Simulation summary

We ran HSE on Sb8S3 (R-3m) and found that its calculated band gap is 0.00 eV.
When Ga3AsTeSe2 (Cm) is calculated with r²SCAN+rVV10 shifted to the HSE06 gap, the refractive index at 589 nm for light polarized at 25° to a is 3.29, the refractive index at 16° from [001] at a wavelength of 589 nm is 3.30 and the RI at 589 nm (along b) is 3.34.
When Sr3Cr2O8 (P1) is calculated with HSE, the calculated band gap is 2.27 eV.
When KCoO2 (I-42d) is calculated with r²SCAN+U, the Co quadrupolar coupling magnitude is 135 MHz, the maximum cobalt nuclear quadrupole resonance (NQR) frequency is 29.0 MHz, the electric field gradient (EFG) Vzz at oxygen nuclei is 6.10 ×10²¹ V/m², the oxygen electric field gradient (EFG) asymmetry parameter is 0.57, the O quadrupolar coupling magnitude is 3.77 MHz and the maximum oxygen nuclear quadrupole resonance (NQR) frequency is 1.07 MHz.
We ran r²SCAN on Ca2Pt3Ge2 (C2/m) and found that its average atomic basin volume of calcium from Bader analysis is 13.2 Å³, its average atomic basin volume of platinum from Bader analysis is 23.9 Å³ and its average atomic basin volume of germanium from Bader analysis is 18.0 Å³.
When Hf4Co2IrCu (R-3m) is calculated with r²SCAN (remark: metallic, and in good metals electrons carry most of the heat), the bulk/shear modulus ratio is 2.20, the longitudinal acoustic velocity is 4.39 km s⁻¹, the S-wave velocity VS is 2.34 km s⁻¹, the average speed of sound is 2.61 km s⁻¹, the characteristic Debye temperature Θ is 305 K and the minimum lattice thermal conductivity is 0.78 W m-1 K-1.
When C28H28N4O2S2 (P-1) is calculated with HSE, the calculated minimum direct energy gap is 3.09 eV and the calculated band gap including spin-orbit coupling is 3.09 eV.
We ran r²SCAN on Sr2Rh4ZnSb3 (P-4m2) and found that its single-crystal elastic constant C11 is 140 GPa, its single-crystal elastic constant C12 is 69.9 GPa, its single-crystal elastic constant C13 is 98.3 GPa, its single-crystal elastic constant C33 is 144 GPa, its single-crystal elastic constant C44 is 41.3 GPa and its single-crystal elastic constant C66 is 18.0 GPa.